crystal  case  method  remark  base-10 logarithm of the per-site net rate in s⁻¹ at 250 °C, assuming no competing reactions  base-10 logarithm of the per-site net rate in s⁻¹ at 400 °C, assuming no competing reactions  base-10 logarithm of the per-site net rate in s⁻¹ at 550 °C, assuming no competing reactions
pristine Mo(110)  reaction MoO2Cl2 → MoO2Cl* + Cl* at a full inhibitor layer of butylamine (bound by BuNH2 → C4H10N* + ½ H2; 5.9 per nm²), A = 1.54 nm², P = 10 Pa  transition-state theory on r2SCAN+rVV10  not checked against measurements; from a constrained structure, not a true saddle; the adsorbed precursor is ionized, so this holds only at about one per cell; the inhibitors move aside, over an unknown barrier; the rate leaves out the wait in a deeper state, so may be far too fast; the top may be a constrained point on the way into the layer; with estimated vibrations  -13.9  -10.9  -8.9